DFT results

Q: What does r2SCAN+rVV10 give for a bilayer of GaSe-type Ga2SeTe (Te-Ga-Ga-Se from the bottom) on ZrSe2 with its upper layer shifted 5/6 of the cell's long diagonal from AbC CaaC stacking (sites lettered from the bottom, anions in capitals, strained to a common lattice, AbC AbbA is at 1/3) (remark: not checked against measurements; rough, as the gap is nearly or fully closed)?
A: The energy relative to AbC AbbA stacking is 51.42 meV per unit cell, the interlayer spacing between the facing atomic planes is 3.690 Å and the electrostatic potential step (vacuum above minus below) is -193.8 mV.

Task: estimate the LDA result for a parallel bilayer of GaSe-type InS on ZrSe2 midway between AbC AbbA and AbC BccB stacking (sites lettered from the bottom, anions in capitals, strained to a common lattice) (remark: not checked against measurements).
Answer: energy relative to AbC AbbA stacking 31.05 meV per unit cell, interlayer spacing between the facing atomic planes 2.985 Å and electrostatic potential step (vacuum above minus below) 6.6 mV